Calculated properties

PBE gives LaErPAs [R3m] (uniaxially strained by +0.5% along [0001]) a mean magnitude of the group velocity on the Fermi surface of 1.215 10⁵ m/s, a maximum site-projected spin moment of 2.727 μ_B, a strain-induced change in total energy of 0.161 meV/atom and a uniaxial normal stress (compression negative) of 0.384 GPa.
SevenNet-l3i5+D3(BJ) (machine-learned potential) predicts that ordered Ga$_{0.75}$Al$_{0.25}$Te$_{0.125}$Se$_{0.875}$ [P3m1] (biaxially strained by -0.5% in the (10-10) plane) has a strain-induced change in total energy of 0.204 meV/atom and a mean in-plane stress (negative in compression) of -0.267 GPa.
PET-OMAD-S (machine-learned potential) predicts that ordered In$_{0.5}$Al$_{0.5}$Sb [P3m1] (biaxially strained by -1.5% in the (0001) plane) has an average volume per atom of 31.1 A^3/atom.
r2SCAN gives ordered CuInSe$_{0.5}$S$_{1.5}$ [C2] a VRH shear modulus G of 26.27 GPa, a Young's modulus E in the Hill approximation of 70.08 GPa, a Poisson's ratio (Voigt–Reuss–Hill average) of 0.334, a longitudinal acoustic velocity (polycrystalline average) of 4.580 km s⁻¹ and a S-wave velocity of the polycrystalline material of 2.288 km s⁻¹.
MACE-MPA-0 (machine-learned potential) gives ordered Na$_{0.5}$Li$_{0.5}$NbO$_3$ [R3] (+1.5% shear deformation between [0001] and [1-100]) a strain-induced change in total energy of 0.254 meV/atom and a shear stress of 0.454 GPa.
PBEsol predicts that lanthanum iron aluminum oxide (La$_2$FeAlO$_6$) [P4/mmm] (under an applied pressure of 4 GPa) has an average volume per atom of 10.7 A^3/atom.
MACE-MPA-0 (machine-learned potential) predicts that NiAg [P63/mmc] has an average volume per atom of 14.6 A^3/atom.
PBE predicts that hafnium tantalum niobium carbide (HfTaNbC$_3$) [P-3m1] (ordered P-3m1 structure with 0% unlike-atom pairs) has a density of states within about 0.4 eV of the Fermi energy of 0.284 states/eV per atom and an energy relative to the ordered P3m1 structure of 9.471 meV/atom.